gaseous Mg(EtCp)(OH), name: (ethylcyclopentadienyl)(hydroxo)magnesium by B2GP-PLYP-D3(BJ)//ωB97X-D3(BJ) (remark: not checked against measurements; the ion is at best metastable) → adiabatic EA 0.05 eV, anion VDE 0.65 eV
bare (101̄0) face of GaN, Cl atom (bonded to Zr, and to Ga of the surface; one of 4 alike) of intact adsorbed ZrCl4, coverage 1.01 per nm² by HSE06 ΔSCF on r2SCAN+rVV10 geometries (remark: its lab check passed, but had no case like this) → BE(Cl 2p3/2) relative to E_vac of the surface prior to adsorption (single-line experimental calibration) 204.11 eV
the reaction Ni(CH2CHCH2)2* → Ni(CH2CHCH2)* + CH2CHCH2* on Ni-terminated δ-Ni2Si(100) (axes b < a < c) precovered with 5.7 Cl per nm², 1.05 nm² cell by RPBE//rev-vdW-DF2 (remark: the saddle has no imaginary mode on a rigid slab; close to its periodic image, so may depend on the cell's size; the reactant is unbound in this method, so this means little) → energy barrier for the surface reaction from the adsorbed initial state 0.69 eV
oxygen vacancy in amorphous mixed Ga–Zn oxide, metal ratio Ga:Zn = 1:5 by DD-PBE0 + transition-state theory with r2SCAN prefactors (remark: a learned potential made the glass; not checked against measurements) → standard deviation across samples of the Arrhenius activation energy of defect diffusion, charge state +2, 100 to 400 °C 0.13 eV
RuSi (Pm-3m), dissolved Sb, rich limits set by the pure elements or spontaneous vacancies, ignoring other compounds by optB86b-vdW on r2SCAN geometries (remark: the same calculation in r2SCAN missed its lab check; may not be converged with the cell's size; this route is in doubt) → activation energy for Ru-vacancy-mediated diffusion at equilibrium under Ru-rich conditions, referenced to the most stable site 7.37 eV, equilibrium activation energy Q for diffusion via Ru vacancies in the Si-rich limit, measured from its lowest-energy site 5.57 eV
near-interfacial In vacancy in the Al₂O₃/In₀.₅Ga₀.₅As(001) heterostructure (As-terminated substrate), 2.3 Å into the In0.5Ga0.5As from interface 2, the lower As-terminated (001) face of In0.5Ga0.5As against Al2O3, at a site bonded to 4 As, Fermi level at the VBM of In0.5Ga0.5As, against tetragonal In by DFT-r2SCAN (remark: one site in one model; includes a wider rearrangement of the stack; not checked against measurements) → E_f (q = -2) 3.62 eV, E_f (q = -3) 4.58 eV
isolated Mn adatom on Cu(110) under 3% biaxial compressive strain by r2SCAN+rVV10 → nearest Cu neighbor distance at the minimum-energy binding site 2.54 Å, vertical distance above the outermost atom of the clean surface, at the minimum-energy site 1.36 Å, q_Bader at the most stable adsorption site 0.57 e, Hirshfeld spin moment (absolute value) of the adsorbed atom at its global-minimum adsorption site 4.69 Bohr magnetons
4H-CSi (No. 186), arsenic–chlorine defect pair (As_Si–Cl_C), on the hexagonal site of C and the hexagonal site of Si, net spin 0 μB at charge +2 and 1 μB at charge +1, in a metastable form at charge +2 by DD-r2SCAN (remark: depends on the cell's size; such values missed their lab check) → Franck–Condon relaxation energy in charge state +2 after a vertical transition from charge state +1 0.74 eV, Huang–Rhys factor for lattice relaxation after the charge-state change +1 → +2, evaluated in charge state +2 13, effective phonon energy ħΩ in charge state +2, along the +2/+1 configuration coordinate 53 meV, Franck–Condon relaxation energy in charge state +1 after a vertical transition from charge state +2 0.43 eV, Huang–Rhys factor for lattice relaxation after the charge-state change +2 → +1, evaluated in charge state +1 7.8, effective phonon energy ħΩ in charge state +1, along the +2/+1 configuration coordinate 47 meV
interstitial N in a stack of amorphous Ta₂O₅ between TiN(001) electrodes with 5.2 extra O per nm², 0.8 Å from the electrode's outer plane at interface 1, 8.6×10¹³ per cm² by LAK (remark: one site in one model; another form of the defect shifts it differently; only its sign was checked against measurements) → shift in electron barrier height (positive if the EWF increases) 0.01 eV
non-crystalline Ga-Zn oxide of metal composition Ga:Zn = 1:1, Zn atom (bonded to 4 O; 3.65 Å from the defect) at an O vacancy holding two H (charge +2; as one H on metal and a hydroxyl; the missing O was bonded to 2 Ga and 1 Zn; nearest metals Ga at 1.7 Å, Ga at 1.9 Å, Zn at 2.3 Å, Zn at 2.7 Å and Ga at 3.4 Å) by HSE06 on r2SCAN geometries (remark: such values missed their lab check; a learned potential made the glass) → electric quadrupole interaction constant C_Q(⁶⁷Zn) 13.9 MHz
tantalum atom replacing aluminum at the Σ3 [11̄0](112) symmetric tilt grain boundary in IrAl of CsCl type, substituting for Al 1.3 Å from the boundary plane, one solute atom per 0.88 nm² by DFT-r2SCAN (remark: not checked against measurements) → solute segregation energy, referenced to a substitutional site in bulk IrAl (negative values favour segregation) -0.51 eV
MoF6 adsorbed on bare wurtzite ZnO(10-10), coverage 0.75 per nm², intact by ωB97M-V//r2SCAN+rVV10 (remark: not checked against measurements; at best metastable, as a reacted form is lower in r2SCAN+rVV10; a bond of the surface opens) → adsorption energy, defined as E(adsorbate/surface) − E(surface) − E(free adsorbate) -2.38 eV
non-crystalline In-Ga oxide of metal composition In:Ga = 1:1, In atom (bonded to 6 O; to 5 O without the defect; 2.74 Å from the defect) at interstitial H (charge +1; as a hydroxyl; nearest metals In at 2.5 Å, Ga at 2.7 Å, In at 2.7 Å, In at 2.8 Å and Ga at 2.9 Å) by HSE06 on r2SCAN geometries (remark: such values missed their lab check, which had only other elements; a learned potential made the glass) → ¹¹⁵In NQCC (C_Q) -394 MHz
amorphous LaAlO3, one Ar atom, at one cell's bottleneck, in a ring of 5 Al and 5 O atoms, centred 1.63 Å from the nearest atom of the undisturbed glass, closest contact Ar to O 2.51 Å by PBE0-D3(BJ) on r2SCAN+rVV10 geometries (remark: not checked against measurements; a learned potential made the glass; bonds of the glass change; one of the path's saddles is unconfirmed, so the barrier may be too low) → gas permeation barrier, taken as the maximum insertion energy along the easiest path through the glass with respect to the free gas 3.37 eV, bottleneck energy of the easiest diffusion path through the glass, relative to the most stable site 2.85 eV
Ti_i in amorphous Si₄O₅N₂, charge +1, mean over cells' lowest sites by DFT-r2SCAN (remark: a learned potential made the glass) → net Bader charge of Ti 1.90 e, total spin magnetic moment 1 Bohr magnetons
diffusion of the pair of substitutional Cl and a vacancy on Si sites along the (103)[010] symmetric tilt grain boundary in C11b WSi2 by DFT-PBEsol (remark: not checked against measurements) → migration energy along [010] 2.39 eV, migration energy along [3̄01] 2.91 eV, lowest-direction migration energy relative to bulk 1.03 eV, migration barrier in the easiest direction minus the bulk's, plus the segregation energy -0.65 eV
cyclo[C(O)CCCHCHCH](ads) → CCCHCHCHCO(ads) on Ir(100) by RPBE//rev-vdW-DF2 → energy barrier for the surface reaction from the adsorbed initial state 0.70 eV
bare Au(111), etch step CH3F(g) → CH3 (on 1 Au) + F (on 2 Au) (CH3F breaking its C-F bond), 1.16 nm² cell by transition-state theory on rev-vdW-DF2//r2SCAN+rVV10 (remark: not checked against measurements; a structure isn't fully relaxed) → log10 r (r in s⁻¹ per free site) from the gas phase at 1 Torr, 25 °C -28.6, log10 r (r in s⁻¹ per free site) from the gas phase at 1 Torr, 250 °C -14.7, log10 r (r in s⁻¹ per free site) from the gas phase at 1 Torr, 600 °C -7.0, log10 of the unimolecular rate constant in s⁻¹ at 25 °C, adsorbed state to transition state -21.7, log10 of the unimolecular rate constant in s⁻¹ at 250 °C, adsorbed state to transition state -7.1
zinc-blende SZn, niobium substitutional on zinc by DD-RSH-CAM → nearest-neighbor Nb-S distance (charge state +3) 2.28 Å, Nb off-site displacement, q = +3 0.06 Å, nearest-neighbor Nb-S distance (charge state +2) 2.34 Å, Nb off-site displacement, q = +2 0.06 Å, nearest-neighbor Nb-S distance (charge state +1) 2.39 Å, Nb off-site displacement, q = +1 0.05 Å
hexagonal BN, carbon–magnesium defect pair (C_B–Mg_B), at the measured lattice, charge -1, spin 1/2, about C1 symmetry, nucleus: B with 3 N at 1.40 to 1.49 Å, 2.46 Å from the atom with the most spin by PBEsol on HSE06 geometries (remark: this charge is never the stable one) → a_iso(¹¹B) 4.73 MHz, ¹¹B anisotropic hyperfine constant b (A∥ = a + 2b) 6.40 MHz, nuclear quadrupole coupling constant of ¹¹B 2.80 MHz, integrated spin magnetization in the atom's Voronoi volume 0.094 electrons
CH₃C(CH₃)NH adsorbate on Ni₂Al₃(101̄1), Al-terminated by optB88-vdW//rev-vdW-DF2 (remark: the same calculation in rev-vdW-DF2 missed its lab check) → energy of adsorption (negative = exothermic) -2.37 eV, formation energy referenced to gas-phase CH₄, NH₃ and H₂ 0.71 eV
otherwise H-covered Si(110), band of the bend of SiH bonded to three Si (4 modes per cell) at the reacting site after the step H2O(g) → OH* + H* (at two bonded surface atoms (bare Si and bare Si)), 1.3 nm² cell by r2SCAN+rVV10 (remark: not checked against measurements; the product may have lower forms) → IIR per cell (E ⊥ surface) 2.6 km/mol
non-crystalline Ga-Zn oxide of metal composition Ga:Zn = 2:1, O atom (bonded to 2 Ga and 1 Zn; 3.91 Å from the defect) at interstitial H (charge +1; as a hydroxyl; nearest metals Zn at 2.3 Å, Ga at 2.4 Å, Zn at 2.8 Å, Ga at 3.0 Å and Ga at 3.1 Å) by HSE06 on r2SCAN geometries (remark: such values missed their lab check; a learned potential made the glass) → C_Q (e²qQ/h) of ¹⁷O 5.33 MHz
pyridine adsorbed on Ge(100)-(2×1), with one SH and one H on each dimer, and every SH on the same side of the row, coverage 0.78 per nm², intact by r2SCAN+rVV10 (remark: at best metastable, as a reacted form is lower in r2SCAN+rVV10) → E_def(surface) 0.16 eV, molecular deformation energy on adsorption 0.01 eV, interaction energy of the deformed adsorbate and surface -0.76 eV, change in nonlocal dispersion energy on adsorption -0.28 eV